Compound	Symmetry	Method	Remark	Debye average elastic wave velocity (vm) [km s⁻¹]	Maximum speed of sound in any direction [km s⁻¹]	Minimum sound velocity over all directions [km s⁻¹]	Polycrystalline acoustic impedance [MRayl]	Minimum lattice thermal conductivity at room temperature (Cahill model) [W/mK]
titanium ruthenium copper antimonide (Ti3Ru2CuSb3)	Imm2	r2SCAN	-	3.15	5.46	2.74	41.0	0.79
cesium nickel antimonide (Cs2NiSb2)	Cmcm	r²SCAN+rVV10	-	1.50	2.83	1.10	12.8	0.26
CaSc2S4	C2/m	r2SCAN	-	3.77	6.84	3.02	15.7	0.79
Eu3MgSi2O8	C2/c	r2SCAN	-	3.49	6.32	2.71	34.8	1.06
Ti2CF2	P-3m1	r²SCAN+rVV10	metallic, and in good metals electrons carry most of the heat	3.65	8.13	2.70	26.3	1.23